Computed values

Compound	Symmetry	Case	Theory	Result
AsCl₆MgTl	P312	cell parameters taken from MgTlSbCl₆	RS-DDH	calculated E_g 5.2 eV
PtRu	P-3m1	-	PBEsol+DMFT	highest long-lived on-site d-electron moment in the paramagnetic (PM) phase 0.161 Bohr magnetons; maximum short-time (τ = 0) d-shell moment 1.599 Bohr magnetons; QP mass enhancement 1.113